Simulation summary

first transition state in the aqueous oxidation of the Ge-Si bond of GeH(SiH3)(OH)-SiH3 (a cluster model of SiGe) by H2O2 with F⁻, 3 further explicit waters, etchant at 1 mol/L, its parts already together, multistep oxidation; at this point: Si-O forms and H transfer | B3LYP-D4/C-PCM | germanium–silicon separation along the bond to the leaving group: 2.400 Å | magnitude of the imaginary vibrational frequency: 334 1/cm
the reactant complex of the gas-phase protolysis RhClI2 + HI → RhI3 + HCl, singlet | PBE0-D3(BJ)//ωB97X-D3(BJ) (remark: not checked against measurements; a ground state's spin is unsure) | ΔH_298 with respect to the isolated reactants: -51.0 kJ mol⁻¹
amorphous indium zinc oxide with an atomic In:Zn ratio of 1:2, In atom (bonded to 5 O; 2.54 Å from the defect) at an O vacancy holding two H (charge +2; as one H on metal and a hydroxyl; the missing O was bonded to 1 In and 3 Zn; nearest metals Zn at 1.9 Å, Zn at 2.0 Å, In at 2.2 Å, Zn at 2.2 Å and Zn at 2.8 Å) | LAK on r²SCAN geometries (remark: such values missed their lab check, which had only other elements; a learned potential made the glass) | quadrupole coupling constant C_Q of ¹¹⁵In: 207 MHz
HfO2 (Pca21), F on O's site next to a vacancy of O, charge 0, spin 1/2, on the O site with 3 Hf at a mean 2.10 Å and the O site with 4 Hf at a mean 2.18 Å, about C1 symmetry | r²SCAN on HSE06 geometries (remark: the electron may be partly the host's own) | total net spin on fluorine atoms: 0.05 electrons | total net spin on hafnium atoms: 0.69 electrons | total net spin on oxygen atoms: 0.26 electrons
rhombohedral FOY, point defect Nb_Y | DFT-HSE06 (remark: a charge may not be stable; the carriers may be the host's own; a further charge may be stable) | minimum stable charge q_min: -3 e
2×1-reconstructed Si(100) slab with both atoms of every dimer singly F-terminated, surface Si atom (bonded to F and 3 Si, and to O of the adsorbate; 1.4 Å below the adsorbate-free surface's top heavy atom) beside reacted RuO4 (split into O2Ru (on Si) and 2 × O (on Si)), coverage 0.85 per nm² | r²SCAN on r²SCAN+rVV10 geometries (remark: other products may be lower) | Bader atomic charge q(Si) in the electronic ground state: 1.53 e | QTAIM charge of Si in the presence of the core hole, including the hole's charge: 0.50 e
fcc Ir(111) / melt-quenched Ti3SiN4 (≈ 10 Å) / fcc Ir(111) trilayer, the lowest in energy of 3 small samples, listed from the bottom up, close-packed rows parallel, the two leads aligned | PBEsol+SOC + Landauer transport (remark: the same calculation in r2SCAN missed its lab check on sharp joins of pure metals; a learned potential made the glass; the film has at least partly crystallized) | area-normalized resistance: 9.86 fΩ m² | R̄: 94.7 % | areal Landauer conductance: 0.09604 ×10¹⁵ S/m²
aqueous [Sn(C6H4O2)(OH)3(H2O)]⁻, octahedral, singlet, ligand bound by 2 phenolic O; ligand, in any protonation state: catecholate | B3LYP-D4/C-PCM with 12 explicit outer waters | mean bond length from Sn to the ligand's phenolic O: 2.095 Å | mean Sn–O(hydroxo) distance: 2.057 Å | mean tin–oxygen distance for inner-sphere water ligands: 2.207 Å | H-bond count with outer waters (solute as donor): 4 | number of H-bonds accepted by the solute from the outer waters: 8